non-crystalline Si₃N₄ with 4.3 surface NH₂ and 4.3 surface NH per square nanometer, reaction N-H* + MoO2Cl2 → N-MoO2Cl* + HCl at a full inhibitor layer of butyltrihydroxysilane (bound by Si(nBu)(OH)3 + NH2* → SiC4H11O3* + NH3; 3.4 per nm²), less one molecule per cell,, 1.16 nm² of surface per supercell by r2SCAN+rVV10 (remark: not checked against measurements; an unconfirmed saddle; its edge-sharing tetrahedra may be unusually reactive; one patch of a glass that a learned potential made; the reference layer relaxed to a lower form; the slab has a lower form) => transition-state energy relative to the separated reactants -0.99 eV, barrier height measured from the adsorbed state 0.31 eV
hydroxylated monoclinic ZrO₂(1̄11) with 4.5 bridging OH nm⁻², reaction Ru(tmm)(CO)3 → Ru(tmm)(CO)2* + CO (Ru(tmm)(CO)3 = tricarbonyl(trimethylenemethane)ruthenium) at a full inhibitor layer of 3-hexyne (bound by hexyne + H* → C6H11*; 3.0 per nm²), 1.33 nm² of surface per supercell by optB88-vdW//r2SCAN+rVV10 (remark: not checked against measurements; from a constrained structure, not a true saddle) => transition-state energy relative to the separated reactants 3.66 eV, barrier height measured from the adsorbed state 4.28 eV, transition-state energy difference between the inhibited and uninhibited surfaces (inhibited − uninhibited, each at its best site) 3.03 eV
clean (110) surface of tungsten, reaction AlEt3 → AlEt2* + Et* (AlEt3 = triethylaluminium) at a full inhibitor layer of aniline (bound by aniline → C6H6N* + ½ H2; 2.0 per nm²), 1.48 nm² of surface per supercell by optB88-vdW//r2SCAN+rVV10 (remark: not checked against measurements) => transition-state energy relative to the separated reactants -1.45 eV, barrier height measured from the adsorbed state 0.58 eV, transition-state energy difference between the inhibited and uninhibited surfaces (inhibited − uninhibited, each at its best site) 0.70 eV, final-state energy with products adsorbed, relative to reactants at infinite separation -2.21 eV
amorphous SiO₂ with 4.1 OH per 100 Å² of surface, reaction O-H* + MoF6 → O-MoF5* + HF at a full inhibitor layer of acetic acid (bound by AcOH + OH* → C2H3O2* + H2O; 3.4 per nm²), 1.45 nm² of surface per supercell by rev-vdW-DF2//r2SCAN+rVV10 (remark: not checked against measurements; one patch of a glass that a learned potential made; the slab has a lower form) => transition-state energy relative to the separated reactants 1.83 eV, barrier height measured from the adsorbed state 2.07 eV, final-state energy with products adsorbed, relative to reactants at infinite separation 1.38 eV, ΔE_rxn (separated reactants → separated products) 1.11 eV